short-circuited TiN(111)/Pca2_1-Hf0.5Zr0.5O2(001)/TiN(111) heterostructure with each electrode terminated by its Ti plane, 8 cation planes thick, ordered alloy, rock-salt TiN strained to fit the film, abrupt single-domain model, polarization counted from cubic fluorite, with 1/2 O removed and 1/2 F added for each outermost cation at its top interface, polarized away from the top interface, at the interface that the polarization points toward; r²SCAN+rVV10 (remark: not checked against measurements; the film became distorted at an interface; the film reconstructed here); distance from the film's outermost cations to the electrode's first plane: 2.63 Å; buckling of the electrode's first plane: 0.22 Å; Bader charge of the nearer half of the electrode: 5.83 e/nm²; mean Bader charge of the film's outermost O: -1.41 e; greatest height of the film's O beyond its outermost cations: 1.54 Å